| compound | space group | system | theory | remark | result |
|---|---|---|---|---|---|
| amorphous indium zinc oxide with an atomic In:Zn ratio of 5:1 | - | In atom (neighbours O at 2.03, 2.04, 2.04 and 2.08 Å; H at 2.20 Å; nearest metal Zn at 3.08 Å; 2.2 Å from the defect) at interstitial H (charge 0; as H on metal; nearest metals Zn at 1.8 Å, In at 2.2 Å, In at 2.8 Å, In at 3.0 Å and Zn at 3.1 Å) | DFT (r2SCAN) | a learned potential made the glass; the structure isn't a minimum in HSE06; this method's Ga and In couplings were 30 to 70% too small in two measured radicals; the isotropic part lacks core polarization; this form is never the stable one in HSE06 | isotropic part of the ¹¹⁵In hyperfine tensor -228 MHz; principal value of A(¹¹⁵In) with the smallest magnitude -220 MHz; intermediate-magnitude principal value of the ¹¹⁵In hyperfine tensor -228 MHz; strongest principal hyperfine coupling to the indium-115 nucleus -235 MHz |
| As on Ga's site near the interface of Al2O3 on As-terminated In0.5Ga0.5As(001) | - | 5.4 Å into the In0.5Ga0.5As from interface 2, the lower As-terminated (001) face of In0.5Ga0.5As against Al2O3, at a site bonded to 4 As | TASK | one site in one model; one charge is only metastable; the same calculation in HSE06 missed its lab check | ε(+2/+1) − E_VBM, In0.5Ga0.5As -0.10 eV; ε(0/-1) − E_VBM, In0.5Ga0.5As 0.98 eV |
| GaEt3 adsorbed on bare MgO(100) | - | coverage 0.71 per nm², intact | HSE06-D3//r2SCAN+rVV10 | not checked against measurements | electronic adsorption energy ΔE_ads, exothermic negative -1.81 eV |
| reaction AlH2(hfac)* → AlH2* + hfac* on Al/Cu-terminated θ-CuAl2(101) | - | hfac: hexafluoroacetylacetonate | r2SCAN+rVV10//rev-vdW-DF2 | this method puts whole depositions too far uphill; the surface itself rearranges | reaction energy relative to isolated adsorbed species, without coadsorbate interactions 0.78 eV |
| bare rutile SnO2(110) | - | ordered monolayer of the phosphonic acid C12H24F3O3P (R-PO(OH)2 → RPO3H* + H*, R = 12,12,12-trifluorododecyl, H* on a surface anion), 2.33 molecules per nm², 1 per cell | rev-vdW-DF2 | this kind of calculation missed its lab check; sensitive to the slab's thickness; such changes were mostly too negative; protons moved, so the layer isn't quite the equation's product | work function shift ΔΦ on coating (vacuum-level step, excluding band bending) -0.90 eV |
| BH2 adsorbed on Mo(321) precovered with 6.3 I per nm² | - | 1.11 nm² cell | rev-vdW-DF2 | this method missed its lab check on clean surfaces | E_f (vs. BH3(g), H2(g)) -2.18 eV; adsorption energy penalty vs. the clean surface (positive = weaker binding) 0.57 eV |
| alpha-quartz SiO2 | - | Zr–Li complex (Zr_Si–Li_i), charge 0, spin 1/2, about C2 symmetry, nucleus: Zr with 4 O at 1.95 to 2.08 Å, part of the defect and with the most spin | DD-PBE0 on HSE06 geometries | - | spin density integrated over the atom's Voronoi cell 0.721 electrons |
| the reaction Ir(cod)(Cp)* + O* → Ir(cod)* + cyclo[CH(O)CHCHCHCH]* on Ir(100) | - | cod: 1,5-cyclooctadiene | harmonic transition-state theory on rev-vdW-DF2 | this method missed its lab check on barriers; the path may rise further; the barrier may be too low, as DFT didn't follow the whole path; only an estimate, as no saddle converged | log10 of the forward rate constant in site⁻¹ s⁻¹ at 200 °C and unit coverages 10.9; log10 of the forward rate constant in site⁻¹ s⁻¹ at 300 °C and unit coverages 11.1; log10 of the forward rate constant in site⁻¹ s⁻¹ at 400 °C and unit coverages 11.3; log10 of the backward rate constant in site⁻¹ s⁻¹ at 300 °C and unit coverages -15.0 |
| the reaction Rh(Me-amd)(CO)2* → Rh(CH3NC(CH3)NCH2)(CO)2* + H* on Rh(111) precovered with 11.4 Al per nm² | - | 1.57 nm² cell, Me-amd: N,N'-dimethylacetamidinate | RPBE//rev-vdW-DF2 | the surface itself rearranges; the layer rearranges into a higher form than its reference, and a lower one may exist; an adsorbed state may be short-lived; it may split as it lands; the layer has a lower arrangement that the search missed; the search may have missed a lower arrangement of the layer | barrier height from the adsorbed reactant to the transition state 0.93 eV |
| Al3Sc | Pm-3m | randomly placed Ag atoms on Al sites, 5.8 per 100 lattice sites, or 8% of the Al sites, atoms at rest, averaged over directions | r2SCAN + Kubo-Greenwood on PBEsol geometries | - | residual electrical resistivity 34.1 μΩ-cm; ratio of residual resistivity ρ_0 to defect content 5.9 μΩ cm per % of sites |
| amorphous Si3N4 with 4.3 NH2 and 4.3 NH per nm² | - | reaction N-H* + InMe3 → N-InMe2* + CH4 (first ligand exchange), 1.16 nm² cell | HSE06-D3(BJ)//r2SCAN+rVV10 | not checked against measurements; its edge-sharing tetrahedra may be unusually reactive; one patch of a glass that a learned potential made | overall reaction energy ΔE (isolated reactants → isolated products) -1.58 eV; ΔE_rxn from separated reactants to products still adsorbed on the surface -1.80 eV; gaseous product desorption energy 0.23 eV |
| amorphous HfO2 with one added Li atom | - | charge +1, mean over cells' lowest sites | DFT (r2SCAN) | this method missed its lab check; a learned potential made the glass | nearest-neighbor distance of Li 1.89 Å |